First-principles data

Crystal  Case  Theory  Remark  Result
ZB indium phosphide  gold dopant on an indium site, lowest-energy configuration for each charge state  DD-r2SCAN  the spin is unsure  defect relaxation volume for q = 0 -8.1 Å^3; lowest (most negative or least positive) strain derivative of the formation energy among defect orientations, (001) biaxial tension, q = 0 -4 meV/%; upper bound over defect orientations of the formation energy change per unit tensile biaxial strain in the (001) plane, defect charge 0 51 meV/%; lowest slope of formation energy vs. tensile strain among defect orientations, uniaxial stress along [110], charge 0 -35 meV/%; strain sensitivity of the defect formation energy under [110] uniaxial tensile stress, signed maximum over orientations (q = 0) 31 meV/%
near-interface Si dangling bond (two O and one Ge back-bonds) at SiO2/Ge(001)  1.1 Å into the amorphous SiO2 from interface 2, E_F at the VBM of Ge, vs. H2 molecules  HISS  one site in one model; not checked against measurements  formation energy relative to the H-passivated site (q = +1) 0.26 eV; formation energy relative to the H-passivated site (q = -1) 2.92 eV